Computed values

aqueous cleavage of the Si-Si bond of SiH(NH2)2-SiH3 (a cluster model of silicon-rich nitride) by HF, 3 additional explicit water molecules, 1 M etchant, associative mechanism | PBE0-D3(BJ)/SMD//B3LYP-D4 (remark: this method missed its lab check; in ωB97M-V/SMD it lies below a neighboring minimum, so is no barrier from that side) | Gibbs energy of the second transition state relative to the separated reactants (2 H transfers, 25 °C): 2.5 kJ/mol
amorphous InGaZnO_x (In/Ga/Zn molar ratio 2/1/2), O atom (bonded to 2 In and 1 Ga; 2.88 Å from the defect) at interstitial H (charge +1; as a hydroxyl; nearest metals Zn at 2.5 Å, Zn at 2.5 Å, Ga at 2.5 Å, In at 2.7 Å and In at 3.2 Å) | DFT-r2SCAN (remark: not checked against measurements; a learned potential made the glass; without the cell's charged background, about 0.2 eV higher per unit of positive charge; with the core hole its sign may differ) | initial-state O 1s binding-energy shift (relative to its element's mean in the defect-free film): 0.05 eV | initial-state O 1s binding-energy shift (relative to the same atom without the defect): 0.07 eV
amorphous Si3N4 surface bearing 4.3 fluorine atoms and 4.3 NH groups per square nanometer, etch step (*N)2(*NH)SiF + HCl(g) → (*N)(*NH)SiClF + *NH (HCl breaking the Si-N back bond (to *N)), Si site, starting coordination 1 F (1.59 Å) + 3 N (1.69, 1.80, 1.84 Å), rupture of the 1.80 Å bond, lateral cell area 1.16 nm² | transition-state theory on r²SCAN+rVV10 (remark: this method missed its lab check on barriers; its edge-sharing tetrahedra may be unusually reactive; one patch of a glass that a learned potential made; one site of one small amorphous model; the surface is metastable, as it has a lower form) | log10 of the rate of crossing the barrier in s⁻¹ (from the gas at 1 Torr, per free site, 25 °C): -11.9 | log10 of the rate of crossing the barrier in s⁻¹ (from the gas at 1 Torr, per free site, 250 °C): -6.0 | log10 of the rate of crossing the barrier in s⁻¹ (from the gas at 1 Torr, per free site, 600 °C): -2.8 | log10 of the rate constant of crossing the barrier in s⁻¹ (from the adsorbed state, 25 °C): -8.4 | log10 of the rate constant of crossing the barrier in s⁻¹ (from the adsorbed state, 250 °C): 0.1 | log10 of the rate constant of crossing the barrier in s⁻¹ (from the adsorbed state, 600 °C): 4.6
α-Al2O3 (R-3c), C on Al's site next to Mg on Al's site, charge +1, spin 1/2, about C1 symmetry, nucleus: O with 4 Al at 1.87 to 2.02 Å, 2.49 Å from the atom with the most spin | r²SCAN on HSE06 geometries | quadrupole coupling eQVzz/h of ¹⁷O: 0.77 MHz | net spin on the atom (in its Voronoi cell): 0.128 electrons
NH2/H-terminated AlN(10-10) (one NH2 on each surface Al, one H on each surface N), band of the Hf-N stretch of N bonded to two C and Hf (mixed with the rock of CH3 bonded to N; 2 modes per cell) at the reacting site after the step N-H* + Hf(NMe2)4 → N-Hf(NMe2)3* + HNMe2, supercell cross-section 0.9 nm² | rev-vdW-DF2 (remark: the product may have lower forms) | harmonic wavenumber (intensity-weighted mean): 517 cm-1
amorphous InGaZnO_x (In/Ga/Zn molar ratio 10/1/1), O atom (bonded to 3 In and 1 Zn; 3.09 Å from the defect) at an O vacancy (charge +2; the missing O was bonded to 4 In; nearest metals In at 2.1 Å, In at 2.2 Å, In at 2.5 Å, In at 2.7 Å and In at 3.0 Å) | LAK on r²SCAN geometries (remark: such values missed their lab check; a learned potential made the glass; includes a lasting rearrangement of the glass) | quadrupole coupling C_Q of ¹⁷O: 1.16 MHz
reconstructed a-SiO2 surface with F, one impact of a neutral 50 eV Ar atom, off-normal angle 30°, line of incidence missing O at 2.6 Å below the top by 1.24 Å and Si at 4.0 Å below the top by 1.90 Å, substrate at 0 K | r²SCAN molecular dynamics (remark: not checked against measurements; the slab is thin for this impact; one trajectory, not a mean; a learned potential made the glass) | number of the slab's bonds left broken: 0.00
ruthenium metal (P6_3/mmc, No. 194), manganese as a solute on the (0001) face, unreconstructed, B-type step (close-packed, triangular microfacet) on the vicinal (01-19) surface, mean terrace width 10.5 Å, alternating A and B steps, one Mn per 8.1 Å of step edge, Mn adatom at an fcc hollow site on the terrace | DFT-PBEsol (remark: not checked against measurements; on a coarse k-mesh) | energy above its best site as an adatom on the terrace: 0.16 eV
H-covered AlN(0001), neutral As atom on N's site, H on three top atoms in four, 1.00 nm² cell | r²SCAN+rVV10 (remark: includes a rearrangement of the surface; its k-points omit Γ, so the gap may be too wide) | highest occupied level of the slab (with As in the sixth atomic layer, relative to vacuum): -8.15 eV | lowest unoccupied level of the slab (with As in the sixth atomic layer, relative to vacuum): -4.20 eV
gas-phase dissociative electron attachment e⁻ + SbH(NEtMe)2 → SbH(NEtMe) + NEtMe⁻ | ωB97M-V//ωB97X-D3(BJ) (remark: not checked against measurements) | thermochemical threshold energy at 0 K: 1.56 eV
4H-silicon carbide, F–Ge complex (F_C–Ge_Si), 4H polytype, charge 0, spin 1/2, on the hexagonal site of Si and the quasi-cubic site of C, about C1 symmetry, nucleus: Si with 4 C at 1.86 to 1.89 Å, 3.33 Å from the atom with the most spin | DFT-HSE06 (remark: the isotropic part lacks core polarization) | principal ²⁹Si hyperfine value (smallest in size): -39.9 MHz | principal ²⁹Si hyperfine value (middle in size): -40.0 MHz | principal ²⁹Si hyperfine value (largest in size): -50.7 MHz
Si-O hydrolysis of SiF3-OHf(OH)3 (Hf silicate cluster) aided by H3PO4(aq), 3 additional explicit water molecules, 1 M etchant, associative mechanism | PBE0-D3(BJ)/SMD//B3LYP-D4 (remark: this method missed its lab check; the metal has fewer neighbors than in many solids, so may react far more easily than its film; the metal may hold too few waters; forms with a further bridge, which can be much lower, were left out) | Gibbs energy barrier at 25 °C (largest rise from the reactants or any minimum reached first, even off the path): 55.3 kJ/mol | log10 of the Eyring rate per bond in s⁻¹ (25 °C, 1 mol/L of etchant): 3.1